With DFT-r2SCAN, we obtain for monoclinic ordered Si1.5Ge0.5C3 (Cm) (+1.2% [100] uniaxial strain) a median of the optical transition energies of 7.343 eV, a strain energy E_s of 2.455 meV/atom and a uniaxial stress (tension positive) of 6.667 GPa. Calculations on monoclinic Li7Mn5O12 (P2/m) (under biaxial strain of -3% in the (100) plane, other dimensions fixed) with OFR2 yield a calculated energy band gap of 0.0 eV. With DFT-PBEsol, we obtain for monoclinic ordered Hf0.5Ti0.5ZrPtSi3 (Cm) a ρ of 8.347 g cm⁻³, an average distance from each atom to its closest neighbor of 2.539 Å, a unit-cell edge length a of 7.340 Å, a lattice parameter b of 7.375 Å, a c of 7.209 Å and a ∠(a, c) of the conventional cell of 99.43 deg. Calculations on monoclinic HgHO (C2/m) with rev-vdW-DF2 yield a VRH shear modulus G of 8.43 GPa, a Hill-averaged Young's modulus of 22.97 GPa and a ν_H of 0.362. Calculations on monoclinic NaTiHfTe4 (Cm) (at the lattice parameters of NaCrHfTe4) with DFT-r2SCAN yield a magnetic moment of 0.1 μB/atom. With WC, we obtain for monoclinic Cr2Cu2SbS6 (C2/m) (magnetic moments in a 120° spiral) a calculated energy band gap of 0.0 eV. Calculations on tetragonal Pb4CdSeTe4 (I4/mmm) with DFT-HSE06 yield a calculated direct band gap of 1.294 eV and a median of the optical transition energies of 2.509 eV. With HSE06+D3(BJ), we obtain for monoclinic C5H8NO3PS (P21/c) (pressure: 3 GPa) (remark: without LO-TO splitting) a maximum zone-center phonon frequency (no LO-TO splitting) of 3266 cm-1. With DFT-r2SCAN, we obtain for monoclinic Ti7Mn2 (C2/m) ((001) in-plane biaxial strain of +0.8%) a maximum distance from Ti to its first-shell neighbors of 3.065 Å and an out-of-plane strain ε_⊥ for the (001) orientation of -0.618 %. Calculations on trigonal HgB2C8N8 (P-3m1) (pressure: 0.5 GPa) with HSE06+D3 yield an atomic volume of 16 Å³ per atom. With vdW-DF-C09, we obtain for orthorhombic C5H5Br2N (Pca21) (remark: doubtful: it relaxed to a cell whose proportions differ from the given one's by over 8%) a calculated energy band gap of 2.2 eV. Calculations on orthorhombic Zr2Co2Cu (Immm) with PBEsol+DMFT yield a largest long-lived d-shell local moment in the paramagnetic state of 0.179 Bohr magnetons, a max. d-shell μ_inst of 1.434 Bohr magnetons and a quasiparticle mass renormalization of 1.217.